Computed values

r2SCAN+rVV10 predicts that the reaction O-InMe2* + OH → O-InMe(OH)* + Me (ligand's substitution by a radical; following O-H* + InMe3 → O-InMe2* + CH4; the grafted In is bonded to one O and one OH of the surface) on hydroxylated α-cristobalite SiO2(101) (single silanols, 4.9 OH/nm²) (A_cell = 1.63 nm²) has a change in outward dipole moment per cell from the pre-reaction to the post-reaction surface (any gaseous product removed) of 0.12 e Å.
r2SCAN+rVV10 predicts that the etch step F2(g) → F (on a further Si) + F (on the site's neighbour Si), with the surface's P-Si and Si-Si parted (the first reaction of F2 near the Si-Si back bond of (*Si)2(*SiF)SiF; doped with P; P in place of a subsurface Si, two bonds from the site) on Si(100)(2×1) with two F atoms per dimer (one on each Si) (A_cell = 1.18 nm²) (remark: for very heavy doping, and the dopant's effect is uncertain by about 0.1 eV) has a change Δp in the outward component of the cell's electric dipole moment from the starting surface to the final state with products adsorbed of -0.11 e Å.